First-principles data

Fe3Pd2 [P4/mmm, no. 123], Pt_Pd (site 2 of 2), 12.5% Pt by r²SCAN -> electronic density of states near the Fermi level (within about 0.4 eV) 0.623 states/eV per atom, spin polarisation near the Fermi level -63.03 %, net spin magnetization integrated over the cell 39.53 μ_B, largest local spin magnetic moment μ_spin 3.305 μ_B
TaVPt2 [C2/m, no. 12] by PBEsol -> mean atomic volume 15 Å^3/atom
Mg2Au4CuSn [R-3m, no. 166], neutral v_Mg, 32-atom cell by PBEsol -> electronic density of states near the Fermi level (within about 0.4 eV) 0.301 states/eV per atom
Zn3SSe2 [Cc, no. 9], I_S, 1 in 6 by PET-OMat-S+D3(BJ) (machine-learned potential) -> substitution energy E_sub 1.3 eV
(100) RbLi2F3 surface [Immm, no. 71], 7.7 Å film by SevenNet-l3i5 (machine-learned potential) -> surface formation energy 0.4 J/m2
In5CN4 [I4/m, no. 87] by PBEsol -> unit cell dimension a 7.396 angstrom, c lattice constant 4.670 angstrom, crystal density 8.348 g/cc, mean nearest-neighbor separation 2.313 angstrom, mean nearest-neighbour (NN) distance of nitrogen for a coordination number of 6 2.337 angstrom
Ta3W2Mo [Cmmm, no. 65], neutral Ta_W (site 2 of 3), 36-atom cell, from the pure elements by N12 (remark: doubtful: it includes the strain energy of another functional's geometry) -> E_f 0.2 eV
BaSr3Zn2 [C2/m], neutral Zn vacancy (site 1 of 2), 36-atom cell by PBEsol -> electronic density of states near the Fermi level (within about 0.4 eV) 1.246 states/eV per atom
(10-10) Ti2Ge surface [P-62m, no. 189], 11.9 Å film by r²SCAN -> mean nearest-neighbor separation 2.600 angstrom, slab thickness d between the centres of the outermost atoms 10.34 angstrom, minimum nearest-neighbour distance 2.531 angstrom
Ga6AlAsSb6 [R3m, no. 160], neutral Sb_Ga (site 2 of 6), 42-atom cell, from the pure elements by r²SCAN -> E_f 2.1 eV
ZrFe5Ga7 [Cm, no. 8], neutral Zr_Fe (next to 4 Fe and 6 Ga), 26-atom cell, from the pure elements by PBEsol -> E_f 0.5 eV
Rh2CoAl [P3m1], (11-20) surface, 6.7 Å film by HSE06 -> E_vac − E_F 4.4 eV